DFT results

Within r2SCAN+rVV10, the tetragonal LaSnBi(001) surface (P4/nmm) is found to have a work function of 3.8 eV.
Within r²SCAN, the (11-1) surface of InIrO4 (P21/c) is found to have a work function of 6.0 eV.
the orthorhombic Mg₆GaSn₂(015) surface (Immm) was studied in r²SCAN, where its work function equals 3.9 eV.
The (116) surface of TaCo2B2 (I4/mmm) (no spin) was studied in r²SCAN, where its work function equals 4.5 eV.
Within r2SCAN+rVV10, the tetragonal CaZn₂Si₂(101) surface (I4/mmm) is found to have a work function of 2.9 eV.
Within r²SCAN, the triclinic Fe₃Al₃Sn₂(010) surface (P1̄) is found to have a work function of 4.3 eV.
Within r²SCAN, the tetragonal Ti₃Mn₂Rh(213) surface (P4/mmm) is found to have a work function of 3.8 eV.
Within r2SCAN+rVV10, the tetragonal Zr₅TaSi₄(310) surface (P4/m) is found to have a work function of 3.9 eV.